With HSE06, we obtain for Te on As's site next to a vacancy of Ga in zinc-blende GaAs (space group F-43m) (charge -1, spin 1/2, about Cs symmetry, nucleus: As with 3 Ga at 2.45 Å, with the most spin) (remark: sensitive to the k-mesh; the isotropic part lacks core polarization; in a test radical the isotropic part was over 25% off the all-electron value) a principal ⁷⁵As hyperfine value (smallest in size) of 199 MHz, a principal ⁷⁵As hyperfine value (middle in size) of 201 MHz and a principal ⁷⁵As hyperfine value (largest in size) of 683 MHz.